Calculated properties

- ordered Zn0.25Hg0.75S (No. 186): HSE06 (remark: doubtful: it includes the strain energy of another functional's geometry) energy of mixing from ZnS and HgS in the P63mc structure 7.298 meV/atom